Calculated properties

Within optB88-vdW//rev-vdW-DF2, the reaction H2* → 2 H* on Si-terminated tetragonal MoSi2(112) precovered with 14.5 O per nm² (1.24 nm² cell) (remark: the same calculation in rev-vdW-DF2 missed its lab check on clean surfaces' barriers; the surface itself rearranges; the layer has a lower arrangement that the search missed; may include a further rebuilding of the surface) is found to have an activation energy from the adsorbed reactant of 1.04 eV and a reverse activation barrier from the separately adsorbed products of 2.28 eV.
C impurity in the Σ17 (410)/[001] symmetrical tilt grain boundary of fcc Cu (one solute atom per 0.79 nm²) was studied in RPBE (remark: only its sign in r2SCAN was checked against measurements), where its effect of solute on work of separation, per solute atom, Rice-Wang (positive = cohesion-enhancing, negative = embrittling), ground-state solute site on either fracture surface equals -0.10 eV.
Within r2SCAN with half a core hole, an O atom (neighbours Ga at 2.02 Å (which has 5 O), Ga at 2.08 Å (4 O), In at 2.14 Å (4 O), In at 2.24 Å (5 O)) in amorphous InGaZnO4 with a low mass density of 5.24 g cm⁻³ (defect-free, quenched sample 3, 1 eV broadening, energy scale calibrated to ZnO's measured peak) (remark: not checked against measurements; a learned potential made the glass) is found to have an oxygen K-edge photoabsorption cross section at peak 1 of 5 of 0.70 Mb, a maximum cross-section σ_max of O K-edge absorption peak 2 of 5 of 1.40 Mb, an absolute height of the 3rd of 5 oxygen K-edge absorption peaks of 1.09 Mb, a σ_abs at the 4th of 5 O K-edge maxima of 0.66 Mb and a σ_abs at the 5th of 5 O K-edge maxima of 0.43 Mb.
Within transition-state theory on r2SCAN+rVV10, the reaction Si3H8(g) + H* → SiH3* + Si2H6(g) (exchange with a surface group; the molecule's Si atom gives one of its own H atoms to the leaving group, and takes the surface's) at a surface Si atom on H/Si(001)-(2×1) (2.36 nm² cell) (remark: not checked against measurements) is found to have a base-10 logarithm of the per-site rate (s⁻¹, per free site) of barrier crossing from the gas at 1 Torr and 400 °C of -10.2, a base-10 logarithm of the per-site rate (s⁻¹, per free site) of barrier crossing from the gas at 1 Torr and 600 °C of -7.6, a base-10 logarithm of the per-site rate (s⁻¹, per free site) of barrier crossing from the gas at 1 Torr and 800 °C of -5.9, a base-10 logarithm of the per-site rate (s⁻¹, per free site) of barrier crossing from the gas at 1 Torr and 1000 °C of -4.7, a log10(k/s⁻¹) from the adsorbed state at 400 °C of -1.1 and a log10(k/s⁻¹) from the adsorbed state at 600 °C of 2.0.
Within r²SCAN, LuRu3B2 in P6/mmm (remark: not checked against measurements; the lattice has imaginary phonons at 295 K in one or more functionals) is found to have an open-sheet share of the Fermi surface area of 69 % and a fraction of the total Fermi surface area in closed hole pockets of 31 %.
the Ba-Au-Sn compound BaAuSn3 in #107 (r2SCAN structure) was studied in LAK, where its a-axis ρ₀λ figure of merit in the constant-mean-free-path approximation equals 19.4 ×10⁻¹⁶ Ω m², its c-axis ρ₀λ figure of merit in the constant-mean-free-path approximation equals 84.3 ×10⁻¹⁶ Ω m² and its constant-mean-free-path ρλ (harmonic mean over the three principal axes) equals 26.1 ×10⁻¹⁶ Ω m².
An O atom (bonded to 1 In, 2 Ga and 1 Zn; 2.50 Å from the defect) at an O vacancy (charge 0; the missing O was bonded to 1 In and 3 Ga; nearest metals Ga at 1.4 Å, Ga at 1.5 Å, Ga at 2.4 Å, In at 2.4 Å and Ga at 3.2 Å) in amorphous In-Ga-Zn-O (In:Ga:Zn = 1:3:2) was studied in r²SCAN (remark: such values missed their lab check; a learned potential made the glass), where its nuclear quadrupole coupling constant C_Q of ¹⁷O equals 2.98 MHz and its asymmetry parameter of the nuclear quadrupole interaction equals 0.74.
Within ωB97X-D3(BJ), MoF6 + BCl3 → MoClF5 + BCl2F (gas-phase ligand exchange) is found to have an entropy of the singlet transition state for step 1 of 2 relative to the separated reactants at 298 K and 1 bar of -157.1 J/(mol K) and a ZPE contribution to ΔH‡ referenced to infinitely separated reactants (singlet channel, step 1 of 2) of 3.4 kJ/mol.
Within GGA-PBEsol, As substituting for Si at the coincidence interface of C54 TiSi2(001) with Ti-terminated TiN(111) (one solute atom per 1.38 nm², matched at 7:19 surface cells, rotated by 4.2°, TiN strained by -3.1% and -3.6%, with a the shortest axis and c the longest) (remark: not checked against measurements; an idealized interface, with no sites tried inside the TiN; the host has moments that may be an artifact; the interface was relaxed in a higher electronic state) is found to have a segregation energy at the most stable site, relative to a substitutional site in bulk TiSi2 (negative = favorable segregation) of -0.38 eV.
Within r²SCAN, a substitutional fluorine impurity (F_O) in an amorphous oxide of In and Zn in the atomic ratio 1:2 (Fermi level at the conduction band minimum, against ½F2 and ½O2) (remark: a learned potential made the glass; not checked against measurements; the sites that gave a value needn't be typical; some sites trap no further electrons; some of its traps are shallow in r2SCAN, and may ionise in a larger cell) is found to have a standard deviation of the formation energy over sites, charge state -1 of 0.55 eV.
The etch step *WO + *Cl → WOCl(g) (the W is an adatom, and takes Cl from the terrace) on Cl-covered W(110) (3.5 Cl atoms per nm² on the terrace) (1.13 nm² cell) was studied in RPBE//r2SCAN+rVV10 (remark: not checked against measurements), where its surface reaction energy before product desorption equals -0.88 eV and its reaction energy to the adsorbed product in its most stable configuration found equals -1.03 eV.
neutral Si–O bond hydrolysis in Si(OH)3–OSiH3 (SiO2 cluster model) in water (6 further explicit waters, in pure water, associative path) was studied in ωB97M-V/SMD//B3LYP-D4 (remark: this method missed its lab check), where its ΔG(separated reactants → reactant complex) at 25 °C equals 9.3 kJ/mol, its free energy of intermediate 1 (adduct) at 25 °C with respect to the separated reactants equals 78.0 kJ/mol, its second-intermediate free energy referenced to the free reactants (adduct, 25 °C) equals 71.6 kJ/mol and its product-complex free energy at 25 °C, referenced to the free reactants equals 23.7 kJ/mol.
Within r²SCAN, HfO2:Ca (Pca2₁, 3.12% cation-site substitution, 1.56% of O sites vacant for charge balance) (stress-free, one quasi-random Hf31CaO63 cell, single domain, axis 1 the long one and 3 along the polarization as counted from fluorite) (remark: not checked against measurements) is found to have a piezoelectric strain constant d33 of -1.4 pm/V, a piezoelectric strain constant d31 of -3.2 pm/V, a piezoelectric strain constant d32 of -2.0 pm/V, a piezoelectric strain constant d15 of -3.1 pm/V, a piezoelectric strain constant d24 of 6.2 pm/V and a clamped-film piezoelectric coefficient d33,f along c of -2.94 pm/V.
An O atom (in OH; bonded to H, and to Si of the surface) of reacted atomic O (turned into OH (with H from the slab, on Si)) on 4H-SiC(0001) slab with one H atom bonded to each top-layer Si atom (coverage 1.02 per nm²) was studied in r2SCAN+rVV10 (remark: other products may be lower), where its interatomic distance between bonded O and H atoms equals 0.96 Å, its adsorbate–substrate bond distance d(O–Si) equals 1.64 Å and its z coordinate relative to the highest non-hydrogen atom of the slab without adsorbate equals 1.6 Å.
a free-standing (101) slab of polar orthorhombic (Pca21) ZrO2 with 8 cation layers (polar axis c, with 1 NH3 taken up on each face per 37 Å² cell) was studied in r2SCAN+rVV10 (remark: not checked against measurements; it may have no barrier to the lower form; only metastable), where its cation-plane spacing d(1–2), numbered inwards from the face at the positive end of the polarisation equals 1.527 Å, its cation-plane spacing d(2–3), numbered inwards from the face at the positive end of the polarisation equals 2.069 Å, its cation-plane spacing d(3–4), numbered inwards from the face at the positive end of the polarisation equals 1.724 Å, its cation-plane spacing d(4–5), numbered inwards from the face at the positive end of the polarisation equals 1.873 Å, its cation-plane spacing d(5–6), numbered inwards from the face at the positive end of the polarisation equals 1.835 Å and its cation-plane spacing d(6–7), numbered inwards from the face at the positive end of the polarisation equals 1.953 Å.
the HI/CoSi2(111) adsorption system, bare substrate with Si-Co-Si trilayer termination (coverage 0.91 per nm², intact) was studied in RPBE (remark: at best metastable, as a reacted form is lower in r2SCAN+rVV10), where its shortest adsorbate–surface I–Co distance equals 2.69 Å.
Within rev-vdW-DF2//r2SCAN+rVV10, iPrOH adsorbed on bare AlN(10-10) (coverage 1.08 per nm², intact) (remark: not checked against measurements; at best metastable, as a reacted form is lower in r2SCAN+rVV10) is found to have an energy of adsorption, negative when adsorption is favorable of -1.63 eV.
Within TASK on r2SCAN geometries, R3m InGaZnO4 with Nb substituted for 6.25% of the Ga atoms (7.7×10²⁰ cm⁻³) (crystal with Ga and Zn in separate layers, periodic array of neutral dopants, at the undoped r2SCAN lattice, site symmetry m, no spin-orbit coupling) (remark: not checked against measurements; another form is close in energy, and other methods may prefer it) is found to have a magnetic moment per dopant atom of 1.02 μB, a Nb local moment of 0.82 μB and a mag. moment on the atoms bonded to Nb of -0.01 μB.
Within PBE0-D3(BJ)//ωB97X-D3(BJ), the electron-attachment-induced cleavage of vapor-phase InClBr into neutral InBr and the atomic chlorine anion (remark: not checked against measurements) is found to have a 0 K thermochemical threshold energy of -1.54 eV.
Within LAK on r2SCAN geometries, an O atom (bonded to 1 In, 1 Ga and 1 Zn; 2.81 Å from the defect) at an O vacancy (charge +2; the missing O was bonded to 2 In, 1 Ga and 1 Zn; nearest metals Zn at 2.0 Å, Ga at 2.4 Å, In at 2.4 Å, In at 2.4 Å and Zn at 3.2 Å) in amorphous In-Ga-Zn-O (In:Ga:Zn = 2:1:2) (remark: such values missed their lab check; a learned potential made the glass; includes a lasting rearrangement of the glass) is found to have a nuclear quadrupole coupling constant C_Q of ¹⁷O of 3.34 MHz.
Within r2SCAN-D4//ωB97X-D3(BJ), the gas-phase dissociative electron attachment e⁻ + TaCl5(NHMe2) → TaCl5⁻ + HNMe2 (remark: not checked against measurements) is found to have a 0 K thermochemical threshold energy of -1.08 eV.
SiClF2 adsorbed on the (010) surface of NiSi with mixed Ni/Si termination (lattice parameters b < a < c) was studied in r2SCAN+rVV10//rev-vdW-DF2 (remark: the same calculation in rev-vdW-DF2 missed its lab check), where its energy of formation from HF(g), SiH4(g), HCl(g) and H2(g) equals -4.55 eV.
the CHCCHCH(C)O* fragmentation step giving CHCCH* + CCHO* on an Mo(111) slab was studied in r2SCAN+rVV10//rev-vdW-DF2 (remark: not checked against measurements), where its reaction energy with each species adsorbed separately equals -0.81 eV.
Nb_4 cluster on 1L-WSe2 (lowest form found, unreacted with the surface) was studied in GGA-PBEsol (remark: the same calculation in r2SCAN+rVV10 missed its lab check; the program warned about an electronic state), where its E_b = (E_slab + n E_atom − E_cluster/slab)/n equals 4.73 eV.